Calculated properties

glassy InGaZnO4, Ga atom (with a share of the trapped electrons; neighbours O at 1.87, 1.92 and 1.96 Å; nearest metal Zn at 2.35 Å; 2.56 Å from the defect) at interstitial H (charge -1; as a hydroxyl; nearest metals Zn at 2.3 Å, Zn at 2.5 Å, Ga at 2.6 Å, Zn at 2.6 Å and Ga at 2.7 Å) / LAK ΔSCF on r2SCAN geometries (remark: not checked against measurements; a learned potential made the glass; metals trap two of the electrons, and in HSE06 such forms are almost never as stable as charge +1; without the cell's charged background, about 0.2 eV higher per unit of positive charge) / ΔEB(Ga 2p) with respect to the pristine-film Ga average -0.62 eV